First-principles data

GaMoO3 (gallium molybdenum oxide) in R-3, No. 148 (ion: Cu, by: interstitial, directions: 1) was studied in a search for hops corrected in HSE06 (with a learned potential, which alone relaxed some or all structures) (remark: here with no correction for the supercell's size), where its migration barrier for interstitial Cu along the easiest path, by HSE06 equals 1.41 eV.
La3AlO6 (lanthanum aluminum oxide) in Cmc2_1, No. 36 was studied in HSE06 (on a learned potential's structures, which DFT didn't relax again where its forces were small, with any size correction from that potential's own relaxations, and in HSE06's lattice), where its migration barrier for interstitial Cu along the easiest path, by HSE06 equals 0.33 eV.
SrBe3O4 (strontium beryllium oxide) in P-62c, No. 190 (ion: Cu, by: interstitial, directions: 1) was studied in a search for hops corrected in HSE06 (with a learned potential, which alone relaxed some or all structures), where its migration barrier for interstitial Cu along the easiest path, by HSE06 equals 1.47 eV.
Within a search for hops corrected in HSE06 (with a learned potential, which alone relaxed some or all structures), monoclinic Bi2O3 (ion: Cu, by: interstitial, directions: 1) is found to have a migration barrier for interstitial Cu along the easiest path, by HSE06 of 0.77 eV.
Within a search for hops corrected in HSE06 (with a learned potential, which alone relaxed some or all structures), orthorhombic ZnSiN2 in Pna2_1, No. 33 (ion: Cu, by: interstitial, directions: 1) is found to have a migration barrier for interstitial Cu along the easiest path, by HSE06 of 0.51 eV.
Within a search for hops corrected in HSE06 (with a learned potential, which alone relaxed some or all structures), Ca7Sc2O10 (calcium scandium oxide) in C2/m, No. 12 is found to have a migration barrier for interstitial Cu along the easiest path, by HSE06 of 3.30 eV.
CaTi2O4 (calcium titanium oxide) in Cmcm, No. 63 was studied in HSE06 (on a learned potential's structures, which DFT didn't relax again where its forces were small, with any size correction from that potential's own relaxations, and in HSE06's lattice), where its migration barrier for interstitial Cu along the easiest path, by HSE06 equals 2.32 eV.
Mg10Ni5Sc4O21 in C2/m was studied in HSE06 (on a learned potential's structures, which DFT didn't relax again where its forces were small, with any size correction from that potential's own relaxations, and in HSE06's lattice), where its migration barrier for interstitial Cu along the easiest path, by HSE06 equals 3.41 eV.